Ta2W2S7Se (P3m1) by r2SCAN+rVV10 (remark: without LO-TO splitting) → highest optical phonon frequency at Γ 395 cm-1
InGaAl2N3Sb (Pm), at the lattice parameters of InGaAl2N3As by DFT-r2SCAN (remark: without LO-TO splitting) → highest optical phonon frequency at Γ 648 cm-1
HfTiSe2Te2 (P-3m1), +0.5% uniaxial strain along [11-20] by HSE06+D3(BJ) (remark: without LO-TO splitting) → highest optical phonon frequency at Γ 308 cm-1
Zn3S2Te (I-4m2) by DFT (LDA) (remark: without LO-TO splitting) → highest optical phonon frequency at Γ 331 cm-1
W$_{4}$Ta (R$\bar{3}$m), under biaxial strain of +1% in the (11$\bar{2}$0) plane by DFT-r2SCAN (remark: without LO-TO splitting) → highest optical phonon frequency at Γ 203 cm-1
AuBa$_{4}$ (Pm$\bar{3}$m) by DFT-HSE06 (remark: without LO-TO splitting) → highest optical phonon frequency at Γ 94 cm-1
NbZrAs (I4/mmm) by HISS (remark: without LO-TO splitting) → highest optical phonon frequency at Γ 301 cm-1
BaSeI (Immm) by DFT-r2SCAN (remark: without LO-TO splitting) → highest optical phonon frequency at Γ 279 cm-1